Computed values

Formula	Space group	Case	Functional	Length of lattice vector a [Å]	b-axis lattice constant [Å]	Lattice constant c [Å]	Mean dopant–neighbour distance over the 9 closest atoms [Å]	ΔV_atom/V_atom [%]
HfTi3Si4	Pm	Al substituting for Si (site 1 of 4), 12.5% Al	r2SCAN meta-GGA	5.095	3.687	6.635	2.660	1.573